Relaxed structures from a DFT study of N on O's site next to N on O's site in HfSiO4 (I41/amd)

They can include metastable forms and reference structures, such as a clean host or a free molecule. Learned potentials proposed many of the starting structures, and made any amorphous part.

A periodic cell (Hf30N2O118Si30), relaxed in HSE06:
180
Lattice="9.8859 3.2953 8.9375 3.2953 -9.8859 -8.9375 -3.2953 9.8859 -8.9375" pbc="T T T"
O 0 1.21 -15.936
O 1.21 -3.298 -14.491
O 1.215 -0.008 -13.806
Hf 3.301 0.011 -13.404
Si -0.003 3.3 -13.406
O 3.304 -2.059 -12.991
O 3.287 2.085 -12.99
O 0 2.085 -12.333
O -0.009 4.514 -12.331
Si 3.294 -3.264 -11.912
Hf 0.005 -0.007 -11.922
Si 3.286 3.295 -11.914
O 2.085 -0.003 -11.497
O 4.509 0.003 -11.501
O -2.09 6.648 -11.52
O 2.082 -3.272 -10.839
O 4.509 -3.294 -10.842
O 2.071 3.3 -10.842
O 4.489 3.275 -10.83
Si 3.379 -6.685 -10.438
Si 3.297 -0.009 -10.423
Hf -0.005 3.293 -10.43
Hf 6.568 3.281 -10.396
O 6.598 -1.215 -10.011
O 0.002 1.204 -10.027
O 6.562 1.202 -10.001
O -0.009 5.378 -10.011
O 3.203 -5.425 -9.408
O 3.302 -1.225 -9.35
O 3.295 5.376 -9.352
O 3.422 -7.839 -9.291
O 3.289 1.201 -9.343
Hf 3.289 -3.321 -8.951
Si 6.585 -0.009 -8.928
Hf 3.289 3.291 -8.937
Hf 9.879 3.269 -8.885
Si 0.003 6.596 -8.94
O 1.21 -3.299 -8.525
O 5.37 -3.31 -8.526
O 1.209 3.265 -8.525
O 5.364 3.278 -8.506
O 7.792 3.303 -8.466
O 5.385 -6.55 -7.864
O 1.204 -0.025 -7.881
O 5.372 -0.012 -7.85
O 7.798 0.003 -7.854
O -1.207 6.6 -7.861
O 1.219 6.608 -7.868
Hf 3.299 -6.604 -7.454
Hf 3.302 6.594 -7.455
Si 6.583 -3.296 -7.449
Hf 3.296 -0.001 -7.449
Si -0.001 3.275 -7.448
Si 6.57 3.294 -7.42
O 3.29 -4.511 -7.052
O 3.28 -2.082 -7.035
O 3.297 2.084 -7.037
O 9.884 2.073 -7.005
O 3.301 4.511 -7.037
O 6.594 -4.506 -6.37
O 6.578 -2.083 -6.372
O 0.011 4.527 -6.423
O 6.561 4.511 -6.351
O 0.011 8.681 -6.364
O 0.012 2.067 -6.343
O 6.574 2.079 -6.348
Hf 6.588 -6.585 -5.956
Si 3.289 -3.299 -5.967
Si 3.31 3.297 -5.962
Hf -0.001 6.61 -5.97
Hf 6.593 6.596 -5.96
Hf 6.58 -0.002 -5.946
Si 9.885 3.29 -5.937
O 4.51 6.605 -5.554
O 4.506 -6.585 -5.545
O 4.476 0 -5.542
O 8.667 -0.021 -5.538
O 2.037 0.06 -5.542
O 2.081 6.587 -5.543
O 8.67 6.6 -5.542
O 2.071 -3.281 -4.891
O 4.498 -3.303 -4.886
O 8.665 -3.305 -4.893
O 2.103 3.299 -4.884
O 4.52 3.295 -4.885
O 8.671 3.29 -4.868
O 2.091 9.894 -4.881
Hf 6.593 -3.297 -4.467
Si 3.258 0.014 -4.468
Si 9.888 -0.016 -4.471
Hf 6.59 3.301 -4.455
Hf 0.029 3.389 -4.517
Si 3.3 6.602 -4.474
O 6.587 -5.379 -4.052
O 6.574 -1.214 -4.056
O -0.038 5.418 -4.052
O 6.592 5.404 -4.055
O 6.585 1.21 -4.046
O 6.589 7.845 -4.046
N -0.448 1.67 -3.499
O 9.834 -5.403 -3.39
O 3.265 -1.206 -3.4
O 9.909 -1.226 -3.391
O 3.268 1.219 -3.384
O 9.883 1.199 -3.397
O 3.319 5.394 -3.395
O 3.3 7.817 -3.4
Hf 3.302 -3.286 -2.983
Hf 9.923 -3.341 -3.017
Si 6.577 -0.005 -2.974
Hf 3.316 3.31 -2.978
Si 6.592 6.618 -2.982
Hf 3.292 9.893 -2.973
O 5.38 -3.295 -2.566
O 7.811 -3.302 -2.57
O 5.396 3.298 -2.568
O 7.813 3.299 -2.559
O 5.389 9.947 -2.572
O 1.323 3.433 -2.506
O 1.177 0.002 -1.869
O 5.365 -0.003 -1.901
O 7.798 -0.017 -1.906
O 5.381 6.609 -1.905
O 7.804 6.6 -1.906
Si 6.601 -3.3 -1.495
Hf 3.262 0.007 -1.487
Hf 9.885 -0.023 -1.502
Si 6.6 3.295 -1.487
Hf 3.3 6.589 -1.492
Si 6.597 9.908 -1.486
O 9.85 -4.543 -1.057
O 3.298 -2.082 -1.084
O 9.992 -2.127 -1.116
O 3.305 2.087 -1.064
O 9.883 2.064 -1.093
O 3.362 4.525 -1.062
O 6.596 -2.086 -0.418
O 6.593 2.08 -0.416
O 6.588 4.508 -0.414
O 6.597 8.672 -0.44
O 6.615 11.079 -0.371
Si 9.904 -3.317 -0.009
Hf 6.582 -0.004 -0.003
Si 3.306 3.306 0.001
Si 9.885 3.28 -0.03
Hf 6.582 6.593 -0.008
O 2.088 -0.02 0.428
O 4.511 0.004 0.417
O 8.677 -0.027 0.406
O 4.501 6.601 0.413
O 8.669 6.558 0.419
O 8.67 3.28 1.048
O 8.684 -3.262 1.061
O 11.103 -3.335 1.084
O 4.51 3.287 1.087
Si 3.302 0.004 1.493
Si 9.885 -0.015 1.486
Hf 6.573 3.299 1.487
Hf 6.589 9.88 1.49
O 6.592 -1.21 1.906
O 6.603 1.214 1.899
O 6.578 5.382 1.895
O 6.562 7.806 1.871
O 9.894 -1.204 2.581
O 3.29 1.218 2.567
O 9.876 1.21 2.565
Hf 9.856 3.271 2.894
Si 6.598 0.005 2.979
Si 6.574 6.604 2.96
O 5.375 3.276 3.391
O 7.792 3.319 3.366
O 7.789 6.666 4.013
O 7.816 0.017 4.053
Hf 9.886 0.038 4.484
Si 6.591 3.285 4.465
O 9.868 2.356 4.844
O 6.604 2.072 5.54
Si 9.776 3.434 6.07
N 8.797 6.069 6.239
O 8.631 3.147 7.175

A periodic cell (Hf30N2O118Si30, charge -2), relaxed in HSE06:
180
Lattice="9.8859 3.2953 8.9375 3.2953 -9.8859 -8.9375 -3.2953 9.8859 -8.9375" pbc="T T T"
O 0.005 1.215 -15.955
O 1.207 -3.3 -14.489
O 1.212 0.001 -13.817
Hf 3.297 -0.002 -13.408
Si 0.005 3.293 -13.403
O 3.285 -2.068 -12.982
O 3.292 2.079 -12.993
O -0.001 2.08 -12.328
O -0.003 4.507 -12.329
Si 3.298 -3.293 -11.918
Si 3.29 3.29 -11.914
O 2.079 0.003 -11.499
O 4.501 -0.003 -11.503
O -2.079 6.591 -11.504
O 2.088 -3.297 -10.84
O 4.509 -3.294 -10.838
O 4.469 3.247 -10.81
O 2.064 3.3 -10.849
Hf 6.588 3.366 -10.517
Si 3.286 -6.588 -10.427
Si 3.292 -0.005 -10.424
Hf 0 3.292 -10.417
O 6.586 -1.212 -10.003
O 0.001 1.206 -10.014
O 6.589 1.219 -10.037
O -0.007 5.377 -10.01
O 3.299 -1.219 -9.352
O 3.334 -7.797 -9.311
O 3.341 -5.381 -9.309
O 3.277 1.203 -9.343
O 3.296 5.379 -9.344
Si 6.586 0.024 -8.951
Hf 3.295 -3.313 -8.934
Hf 3.3 3.29 -8.932
Si -0.002 6.591 -8.937
O 1.219 -3.29 -8.518
O 5.377 -3.297 -8.523
O 1.203 3.291 -8.526
O 5.352 3.298 -8.497
O 7.816 3.309 -8.505
O 5.397 -6.592 -7.85
O 1.213 -0.015 -7.868
O 5.375 0.019 -7.868
O 7.799 0.015 -7.872
O -1.217 6.594 -7.868
O 1.212 6.597 -7.865
Hf 3.307 -6.592 -7.451
Si 6.587 3.303 -7.46
Si 6.588 -3.292 -7.445
Hf 3.29 -0.002 -7.448
Si -0.007 3.293 -7.437
Hf 3.297 6.585 -7.444
O 3.301 -4.507 -7.017
O 3.306 -2.083 -7.031
O 3.272 2.079 -7.025
O 9.889 2.082 -7.03
O 3.272 4.508 -7.022
O 6.588 -4.507 -6.375
O 6.573 -2.071 -6.384
O -0.013 2.063 -6.393
O 6.592 2.09 -6.373
O -0.004 4.524 -6.395
O 6.591 4.511 -6.368
O -0.007 8.668 -6.372
Hf 6.609 -6.59 -5.961
Si 3.305 -3.291 -5.95
Hf 6.59 0.005 -5.968
Si 9.885 3.293 -5.955
Hf 0 6.574 -5.957
Hf 6.595 6.592 -5.956
Si 3.268 3.293 -5.946
O 8.669 0.007 -5.557
O 4.514 -6.592 -5.538
O 2.087 -0.018 -5.55
O 4.509 0.004 -5.548
O 2.089 6.606 -5.548
O 4.511 6.588 -5.531
O 8.675 6.589 -5.533
O 2.087 -3.292 -4.881
O 4.515 -3.292 -4.873
O 8.637 -3.26 -4.937
O 2.075 3.291 -4.857
O 4.505 3.295 -4.894
O 8.67 3.295 -4.882
O 2.076 9.861 -4.893
Hf 6.619 -3.295 -4.451
Si 3.296 -0.003 -4.472
Si 9.879 -0.003 -4.472
Hf 6.582 3.296 -4.477
Si 3.294 6.593 -4.464
Hf -0.071 3.293 -4.377
O 6.59 -5.385 -4.054
O 6.578 -1.204 -4.062
O 0.033 1.176 -4.081
O 6.589 1.216 -4.057
O 0.046 5.413 -4.083
O 6.591 5.376 -4.05
O 6.595 7.803 -4.054
N 9.865 -5.382 -3.354
O 3.299 -1.216 -3.396
O 9.86 -1.192 -3.39
O 3.306 1.206 -3.394
O 9.887 1.227 -3.412
O 3.297 5.381 -3.389
O 3.292 7.802 -3.386
Hf 9.962 -3.373 -2.979
Hf 3.3 -3.297 -2.979
Si 0.006 -0.007 -2.979
Si 6.587 0.002 -2.982
Hf 3.281 3.294 -2.984
Hf 9.884 3.289 -2.979
Si 6.591 6.591 -2.979
Hf 3.295 9.899 -2.975
O 7.781 -3.274 -2.571
N 11.971 -3.275 -2.603
O 5.381 3.293 -2.574
O 7.804 3.291 -2.567
O 5.383 9.877 -2.57
O 5.362 -3.301 -2.547
O 1.276 3.291 -2.506
O 1.229 0.001 -1.911
O 5.376 -0.005 -1.905
O 7.795 0.012 -1.902
O 5.377 6.594 -1.906
O 7.804 6.589 -1.907
Si 6.592 -3.295 -1.489
Hf 3.293 0.002 -1.488
Hf 9.886 -0.029 -1.509
Si 6.588 3.291 -1.494
Hf 3.292 6.594 -1.487
Si 6.593 9.888 -1.493
O 3.293 -2.083 -1.076
O 3.318 2.076 -1.067
O 9.891 2.074 -1.087
O 3.315 4.514 -1.068
O 9.855 -4.506 -0.995
O 9.852 -2.047 -1.022
O 6.586 -2.085 -0.407
O 6.584 2.078 -0.42
O 6.592 4.508 -0.427
O 6.591 8.671 -0.426
O 6.601 11.094 -0.411
Hf 13.167 -6.577 0
Si 9.882 -3.27 0.023
Hf 6.594 -0.005 0.001
Si 3.302 3.296 -0.002
Si 9.888 3.282 -0.007
Hf 6.588 6.587 -0.003
O 2.083 -0.004 0.413
O 4.508 -0.011 0.416
O 8.67 0.014 0.42
O 4.502 6.595 0.411
O 8.669 6.588 0.411
O 8.673 -3.277 1.111
O 11.101 -3.273 1.098
O 4.516 3.295 1.067
O 8.67 3.282 1.056
Si 3.293 -0.006 1.49
Si 9.888 0.004 1.487
Hf 6.593 3.286 1.496
Hf 6.588 9.887 1.482
O 6.592 -1.223 1.901
O 6.586 1.192 1.892
O 6.568 5.377 1.881
O 6.568 7.806 1.868
O 9.892 -1.208 2.566
O 3.295 1.207 2.563
O 9.89 1.212 2.567
Si 6.59 -0.011 2.977
Hf 9.872 3.306 2.979
Si 6.564 6.596 2.956
O 5.382 3.249 3.354
O 7.797 3.256 3.354
O 7.808 -0.026 4.043
O 7.801 6.62 3.975
Hf 9.884 0.003 4.464
Si 6.588 3.304 4.471
O 9.883 2.065 4.89
O 6.593 2.017 5.486
O 8.708 3.262 7.06

A periodic cell (Hf30N2O118Si30), relaxed in DD-r2SCAN (26.9% exact exchange):
180
Lattice="9.8282 3.2761 8.9057 3.2761 -9.8282 -8.9057 -3.2761 9.8282 -8.9057" pbc="T T T"
O 0.001 1.204 -15.877
O 1.205 -3.279 -14.436
O 1.21 -0.009 -13.761
Hf 3.282 0.011 -13.357
Si -0.002 3.28 -13.36
O 3.286 -2.046 -12.942
O 3.267 2.071 -12.941
O 0.001 2.07 -12.294
O -0.008 4.489 -12.291
Si 3.275 -3.246 -11.871
Hf 0.006 -0.008 -11.88
Si 3.267 3.275 -11.872
O 2.071 -0.004 -11.453
O 4.484 0.002 -11.457
O -2.075 6.61 -11.474
O 2.068 -3.252 -10.806
O 4.485 -3.276 -10.809
O 2.057 3.28 -10.808
O 4.465 3.254 -10.796
Si 3.359 -6.649 -10.403
Si 3.278 -0.01 -10.386
Hf -0.005 3.273 -10.394
Hf 6.53 3.261 -10.361
O 6.56 -1.21 -9.972
O 0.003 1.198 -9.987
O 6.523 1.196 -9.962
O -0.008 5.344 -9.972
O 3.181 -5.393 -9.382
O 3.406 -7.797 -9.264
O 3.283 -1.22 -9.322
O 3.27 1.195 -9.315
O 3.277 5.342 -9.324
Hf 3.27 -3.303 -8.921
Si 6.546 -0.009 -8.897
Hf 9.821 3.247 -8.854
Hf 3.27 3.271 -8.906
Si 0.003 6.557 -8.909
O 1.206 -3.28 -8.492
O 5.337 -3.292 -8.492
O 1.204 3.246 -8.492
O 5.332 3.258 -8.473
O 7.75 3.284 -8.433
O 1.198 -0.024 -7.856
O 5.352 -6.511 -7.841
O 5.34 -0.012 -7.827
O 7.754 0.003 -7.831
O -1.201 6.561 -7.837
O 1.214 6.569 -7.845
Hf 3.28 -6.567 -7.428
Si 6.545 -3.277 -7.424
Hf 3.276 -0.002 -7.423
Si 0 3.257 -7.423
Si 6.532 3.275 -7.395
Hf 3.283 6.555 -7.429
O 3.271 -4.488 -7.024
O 3.261 -2.069 -7.006
O 3.277 2.069 -7.009
O 9.826 2.059 -6.977
O 3.283 4.485 -7.009
O 6.556 -4.481 -6.352
O 6.539 -2.07 -6.355
O 0.013 4.502 -6.404
O 0.012 2.055 -6.325
O 6.537 2.066 -6.331
O 6.523 4.487 -6.333
O 0.012 8.629 -6.346
Hf 6.55 -6.547 -5.936
Si 3.27 -3.281 -5.947
Hf 6.541 -0.002 -5.926
Si 3.291 3.277 -5.942
Si 9.828 3.27 -5.916
Hf -0.001 6.571 -5.949
Hf 6.555 6.559 -5.939
O 4.481 -6.546 -5.523
O 4.452 0 -5.519
O 8.615 -0.022 -5.515
O 2.022 0.061 -5.515
O 2.068 6.548 -5.52
O 4.486 6.566 -5.531
O 8.618 6.561 -5.519
O 2.059 -3.263 -4.878
O 4.475 -3.286 -4.874
O 8.614 -3.286 -4.88
O 2.09 3.279 -4.872
O 4.496 3.275 -4.872
O 8.619 3.271 -4.855
O 2.078 9.837 -4.869
Hf 6.555 -3.278 -4.452
Si 3.24 0.014 -4.452
Si 9.83 -0.016 -4.456
Hf 0.029 3.366 -4.502
Si 3.282 6.562 -4.459
Hf 6.553 3.283 -4.44
O 6.55 -5.346 -4.035
O 6.535 -1.209 -4.038
O 6.547 1.205 -4.029
O -0.038 5.383 -4.036
O 6.554 5.371 -4.038
O 6.551 7.801 -4.028
N -0.442 1.646 -3.495
O 9.775 -5.372 -3.383
O 3.248 -1.201 -3.393
O 9.851 -1.221 -3.384
O 3.251 1.213 -3.376
O 9.825 1.193 -3.39
O 3.301 5.359 -3.388
O 3.281 7.772 -3.392
Hf 3.283 -3.268 -2.973
Hf 9.866 -3.322 -3.007
Si 6.539 -0.005 -2.965
Hf 3.299 3.289 -2.969
Si 6.554 6.58 -2.972
Hf 3.274 9.834 -2.963
O 5.349 -3.277 -2.554
O 7.769 -3.282 -2.558
O 5.364 3.278 -2.556
O 5.356 9.889 -2.557
O 7.77 3.28 -2.547
O 1.316 3.413 -2.496
O 1.173 -0.004 -1.868
O 5.333 -0.003 -1.898
O 7.755 -0.018 -1.904
O 5.348 6.57 -1.903
O 7.761 6.561 -1.904
Si 6.564 -3.281 -1.491
Hf 3.245 0.006 -1.482
Hf 9.828 -0.023 -1.497
Si 6.562 3.275 -1.482
Hf 3.281 6.55 -1.488
Si 6.56 9.849 -1.481
O 9.791 -4.518 -1.051
O 3.281 -2.069 -1.077
O 9.937 -2.113 -1.109
O 3.285 2.072 -1.058
O 9.825 2.05 -1.084
O 3.344 4.499 -1.056
O 6.558 -2.073 -0.421
O 6.556 2.065 -0.42
O 6.55 4.483 -0.417
O 6.559 8.618 -0.443
O 6.578 11.015 -0.373
Si 9.847 -3.298 -0.01
Hf 6.545 -0.005 -0.004
Si 3.287 3.286 0
Si 9.828 3.26 -0.029
Hf 6.544 6.554 -0.01
O 2.074 -0.021 0.429
O 4.487 0.004 0.419
O 8.626 -0.029 0.407
O 8.617 6.52 0.421
O 4.477 6.562 0.414
O 8.618 3.263 1.041
O 11.04 -3.317 1.075
O 8.632 -3.241 1.052
O 4.485 3.266 1.078
Si 3.283 0.004 1.487
Si 9.828 -0.015 1.48
Hf 6.536 3.279 1.48
Hf 6.551 9.821 1.484
O 6.554 -1.206 1.902
O 6.567 1.207 1.896
O 6.539 5.347 1.891
O 6.524 7.761 1.867
O 9.819 1.204 2.549
O 9.838 -1.199 2.566
O 3.27 1.213 2.552
Hf 9.798 3.253 2.886
Si 6.536 6.565 2.948
Si 6.56 0.004 2.968
O 5.342 3.255 3.381
O 7.748 3.298 3.359
O 7.773 0.016 4.034
O 7.746 6.627 3.992
Si 6.551 3.264 4.448
Hf 9.83 0.044 4.468
O 9.81 2.324 4.83
O 6.566 2.057 5.515
Si 9.721 3.4 6.046
N 8.746 6.027 6.217
O 8.581 3.123 7.145

A periodic cell (Hf30N2O118Si30, charge -2), relaxed in DD-r2SCAN (26.9% exact exchange):
180
Lattice="9.8282 3.2761 8.9057 3.2761 -9.8282 -8.9057 -3.2761 9.8282 -8.9057" pbc="T T T"
O 0.006 1.21 -15.893
O 1.202 -3.282 -14.433
O 1.207 0.001 -13.771
Hf 3.278 -0.001 -13.359
Si 0.006 3.275 -13.355
O 3.266 -2.054 -12.931
O 3.273 2.065 -12.942
O 0 2.067 -12.288
O -0.003 4.483 -12.288
Si 3.28 -3.273 -11.875
Si 3.272 3.271 -11.87
O 2.066 0.004 -11.454
O 4.477 -0.003 -11.457
O -2.064 6.553 -11.459
O 2.075 -3.277 -10.805
O 4.485 -3.274 -10.803
O 4.444 3.225 -10.773
O 2.05 3.281 -10.814
Hf 6.549 3.345 -10.479
Si 3.268 -6.549 -10.388
Si 3.273 -0.004 -10.387
Hf 0 3.273 -10.379
O 6.548 -1.205 -9.963
O 0.001 1.201 -9.974
O 6.551 1.215 -9.997
O -0.007 5.344 -9.97
O 3.316 -7.752 -9.281
O 3.325 -5.348 -9.278
O 3.281 -1.213 -9.322
O 3.257 1.197 -9.312
O 3.278 5.346 -9.314
Hf 3.276 -3.293 -8.901
Si 6.548 0.025 -8.919
Hf 3.28 3.271 -8.9
Si -0.001 6.553 -8.904
O 1.214 -3.27 -8.483
O 5.344 -3.277 -8.488
O 1.198 3.272 -8.491
O 5.32 3.278 -8.462
O 7.772 3.289 -8.471
O 5.365 -6.553 -7.825
O 1.208 -0.016 -7.843
O 5.342 0.02 -7.844
O 7.756 0.016 -7.847
O -1.211 6.556 -7.843
O 1.207 6.559 -7.841
Hf 3.289 -6.553 -7.424
Si 6.55 -3.272 -7.418
Hf 3.271 -0.001 -7.421
Si -0.006 3.274 -7.409
Si 6.549 3.284 -7.433
Hf 3.278 6.547 -7.416
O 3.282 -4.482 -6.987
O 3.288 -2.069 -7.001
O 3.252 2.065 -6.995
O 9.833 2.068 -7
O 3.252 4.483 -6.992
O 6.55 -4.482 -6.355
O 6.534 -2.056 -6.365
O -0.012 2.05 -6.373
O 6.554 2.076 -6.353
O -0.001 4.499 -6.375
O -0.007 8.616 -6.353
O 6.553 4.487 -6.349
Hf 6.571 -6.551 -5.939
Si 3.287 -3.272 -5.928
Hf 6.552 0.006 -5.946
Si 3.248 3.274 -5.924
Si 9.828 3.274 -5.933
Hf 0.001 6.537 -5.934
Hf 6.557 6.554 -5.934
O 4.49 -6.553 -5.513
O 2.074 -0.018 -5.525
O 4.485 0.005 -5.523
O 8.618 0.008 -5.533
O 4.488 6.55 -5.506
O 2.076 6.57 -5.524
O 8.623 6.551 -5.509
O 2.074 -3.272 -4.866
O 4.491 -3.273 -4.859
O 8.585 -3.237 -4.922
O 4.48 3.276 -4.88
O 8.619 3.276 -4.868
O 2.063 9.803 -4.879
O 2.06 3.273 -4.842
Si 3.277 -0.003 -4.455
Si 9.822 -0.003 -4.455
Hf 6.544 3.277 -4.461
Hf 6.58 -3.275 -4.434
Hf -0.069 3.275 -4.361
Si 3.275 6.555 -4.447
O 0.035 1.171 -4.062
O 0.05 5.381 -4.065
O 6.552 -5.351 -4.034
O 6.54 -1.198 -4.043
O 6.551 1.211 -4.037
O 6.553 5.343 -4.031
O 6.558 7.759 -4.035
O 3.281 -1.21 -3.387
O 9.8 -1.187 -3.381
O 3.288 1.201 -3.385
O 9.829 1.221 -3.404
O 3.278 5.349 -3.381
O 3.273 7.758 -3.377
N 9.805 -5.35 -3.346
Hf 3.281 -3.277 -2.968
Hf 9.901 -3.349 -2.968
Si 0.006 -0.007 -2.968
Si 6.55 0.002 -2.97
Hf 3.264 3.276 -2.972
Hf 9.827 3.27 -2.968
Si 6.553 6.553 -2.968
Hf 3.276 9.84 -2.964
O 7.738 -3.252 -2.557
N 11.901 -3.253 -2.588
O 5.348 3.274 -2.56
O 7.761 3.272 -2.553
O 5.35 9.819 -2.556
O 5.33 -3.281 -2.533
O 1.272 3.272 -2.491
O 1.225 0.001 -1.908
O 5.343 -0.005 -1.902
O 7.752 0.013 -1.899
O 5.344 6.556 -1.903
O 7.76 6.551 -1.903
Si 6.555 -3.275 -1.482
Hf 3.275 0.003 -1.482
Hf 9.829 -0.028 -1.503
Si 6.55 3.273 -1.488
Hf 3.273 6.556 -1.48
Si 6.555 9.831 -1.487
O 3.274 -2.069 -1.068
O 3.301 2.063 -1.059
O 9.834 2.061 -1.079
O 3.297 4.49 -1.06
O 9.794 -4.482 -0.987
O 9.791 -2.033 -1.014
O 6.548 -2.07 -0.408
O 6.545 2.065 -0.422
O 6.554 4.484 -0.428
O 6.553 8.619 -0.428
O 6.564 11.031 -0.413
Hf 13.091 -6.539 0
Si 9.824 -3.251 0.023
Hf 6.556 -0.004 0.001
Si 3.284 3.277 -0.001
Si 9.831 3.263 -0.006
Hf 6.55 6.549 -0.002
O 2.07 -0.004 0.416
O 4.484 -0.011 0.42
O 8.619 0.015 0.423
O 4.478 6.557 0.414
O 8.617 6.55 0.415
O 8.619 3.262 1.048
O 8.621 -3.257 1.105
O 11.038 -3.254 1.089
O 4.492 3.277 1.06
Si 3.274 -0.006 1.485
Si 9.831 0.005 1.483
Hf 6.555 3.267 1.491
Hf 6.551 9.83 1.477
O 6.555 -1.217 1.898
O 6.548 1.187 1.889
O 6.53 5.345 1.88
O 6.53 7.762 1.866
O 9.835 -1.202 2.554
O 3.276 1.202 2.551
O 9.834 1.207 2.555
Si 6.527 6.559 2.947
Si 6.552 -0.011 2.968
Hf 9.816 3.286 2.969
O 5.349 3.227 3.346
O 7.753 3.236 3.346
O 7.765 -0.027 4.025
O 7.758 6.585 3.957
Hf 9.827 0.003 4.449
Si 6.55 3.284 4.454
O 9.825 2.052 4.878
O 6.556 2.003 5.461
O 8.656 3.242 7.032

A periodic cell (Hf30N2O118Si30, charge -2), relaxed in r2SCAN:
180
Lattice="9.8719 3.2906 8.956 3.2906 -9.8719 -8.956 -3.2906 9.8719 -8.956" pbc="T T T"
O 0.006 1.218 -15.985
O 1.209 -3.296 -14.516
O 1.214 0.001 -13.847
Hf 3.292 -0.001 -13.435
Si 0.006 3.289 -13.431
O 3.28 -2.061 -13.006
O 3.288 2.073 -13.018
O 0 2.074 -12.355
O -0.003 4.505 -12.356
Si 3.294 -3.288 -11.942
Si 3.286 3.285 -11.937
O 2.073 0.004 -11.52
O 4.499 -0.003 -11.524
O -2.072 6.582 -11.525
O 2.082 -3.293 -10.864
O 4.507 -3.289 -10.862
O 2.058 3.296 -10.874
O 4.466 3.241 -10.833
Hf 6.578 3.361 -10.538
Si 3.282 -6.578 -10.448
Si 3.288 -0.004 -10.445
Hf 0 3.287 -10.438
O 6.58 1.223 -10.056
O 6.578 -1.213 -10.021
O 0.001 1.208 -10.032
O -0.007 5.366 -10.028
O 3.295 -1.221 -9.373
O 3.272 1.205 -9.363
O 3.292 5.367 -9.365
O 3.33 -7.789 -9.332
O 3.337 -5.369 -9.33
Hf 3.291 -3.308 -8.951
Si 6.577 0.026 -8.969
Si -0.002 6.582 -8.955
Hf 3.295 3.286 -8.95
O 1.222 -3.284 -8.533
O 5.366 -3.292 -8.538
O 1.206 3.287 -8.541
O 5.341 3.293 -8.511
O 7.808 3.304 -8.52
O 5.386 -6.582 -7.868
O 1.215 -0.016 -7.886
O 5.364 0.021 -7.887
O 7.792 0.016 -7.89
O -1.219 6.585 -7.885
O 1.215 6.588 -7.883
Hf 3.303 -6.582 -7.465
Si 6.579 -3.286 -7.46
Hf 3.286 -0.001 -7.463
Si -0.006 3.288 -7.451
Si 6.578 3.299 -7.474
Hf 3.292 6.576 -7.458
O 3.297 -4.504 -7.029
O 3.303 -2.076 -7.042
O 3.266 2.073 -7.036
O 9.876 2.076 -7.042
O 3.266 4.506 -7.033
O 6.579 -4.504 -6.389
O 6.564 -2.063 -6.399
O -0.012 2.057 -6.408
O 6.583 2.084 -6.387
O -0.002 4.521 -6.409
O 6.582 4.509 -6.383
O -0.008 8.653 -6.386
Hf 6.6 -6.58 -5.973
Si 3.302 -3.287 -5.962
Hf 6.581 0.006 -5.98
Si 3.262 3.288 -5.957
Si 9.871 3.289 -5.967
Hf 0.001 6.565 -5.968
Hf 6.586 6.583 -5.967
O 2.081 -0.018 -5.558
O 4.507 0.005 -5.556
O 8.654 0.007 -5.566
O 2.083 6.599 -5.557
O 4.512 -6.582 -5.547
O 4.51 6.579 -5.539
O 8.659 6.58 -5.542
O 2.081 -3.287 -4.892
O 4.513 -3.287 -4.884
O 8.622 -3.253 -4.947
O 2.067 3.287 -4.867
O 4.502 3.29 -4.906
O 8.655 3.291 -4.893
O 2.07 9.847 -4.905
Hf 6.61 -3.29 -4.459
Si 3.292 -0.003 -4.48
Si 9.866 -0.004 -4.48
Hf 6.573 3.291 -4.486
Si 3.29 6.584 -4.472
Hf -0.07 3.289 -4.385
O 6.582 -5.373 -4.059
O 6.569 -1.205 -4.067
O 0.034 1.178 -4.087
O 6.581 1.218 -4.062
O 0.049 5.402 -4.089
O 6.582 5.365 -4.056
O 6.587 7.796 -4.059
N 9.851 -5.372 -3.363
O 3.296 -1.218 -3.404
O 9.845 -1.195 -3.398
O 3.303 1.208 -3.402
O 9.873 1.229 -3.421
O 3.293 5.37 -3.398
O 3.287 7.795 -3.394
Hf 9.947 -3.366 -2.985
Hf 3.296 -3.292 -2.985
Si 0.006 -0.007 -2.984
Si 6.579 0.002 -2.987
Hf 3.278 3.29 -2.989
Hf 9.871 3.285 -2.985
Si 6.582 6.582 -2.985
Hf 3.291 9.884 -2.98
O 7.775 -3.267 -2.573
N 11.953 -3.27 -2.605
O 5.37 3.289 -2.576
O 7.797 3.287 -2.569
O 5.372 9.863 -2.572
O 5.351 -3.296 -2.549
O 1.279 3.287 -2.507
O 1.232 0.002 -1.917
O 5.365 -0.005 -1.91
O 7.788 0.013 -1.907
O 5.366 6.585 -1.912
O 7.797 6.58 -1.912
Si 6.584 -3.29 -1.491
Hf 3.289 0.003 -1.49
Hf 9.873 -0.028 -1.512
Si 6.579 3.287 -1.496
Hf 3.288 6.585 -1.489
Si 6.584 9.874 -1.496
O 3.288 -2.076 -1.076
O 3.315 2.07 -1.066
O 9.878 2.068 -1.087
O 3.312 4.512 -1.067
O 9.84 -4.504 -0.995
O 9.837 -2.041 -1.022
O 6.578 -2.078 -0.409
O 6.574 2.072 -0.422
O 6.583 4.506 -0.429
O 6.582 8.655 -0.428
O 6.592 11.082 -0.414
Hf 13.149 -6.568 0.001
Si 9.868 -3.265 0.023
Hf 6.585 -0.004 0.002
Si 3.299 3.292 -0.001
Si 9.874 3.277 -0.007
Hf 6.579 6.578 -0.002
O 2.077 -0.004 0.417
O 4.506 -0.011 0.42
O 8.655 0.015 0.423
O 4.5 6.586 0.415
O 8.653 6.579 0.415
O 8.657 -3.273 1.111
O 11.09 -3.269 1.097
O 4.514 3.291 1.069
O 8.655 3.277 1.056
Si 3.288 -0.006 1.493
Si 9.875 0.005 1.491
Hf 6.584 3.281 1.5
Hf 6.579 9.874 1.485
O 6.584 -1.224 1.907
O 6.577 1.195 1.899
O 6.56 5.366 1.889
O 6.56 7.799 1.875
O 9.878 -1.21 2.57
O 3.29 1.21 2.567
O 9.877 1.214 2.571
Si 6.581 -0.011 2.984
Hf 9.86 3.301 2.986
Si 6.556 6.588 2.964
O 5.371 3.244 3.364
O 7.79 3.252 3.364
O 7.801 -0.027 4.05
O 7.794 6.612 3.982
Hf 9.871 0.003 4.474
Si 6.579 3.299 4.48
O 9.868 2.059 4.903
O 6.585 2.01 5.494
O 8.692 3.258 7.074
